Calculated properties

Compound & Space group & Method & Formation energy [eV per atom] \\
\hline
CaAuCuGe$_{2}$ & #119 & hybrid DFT (HSE06) & -0.41 \\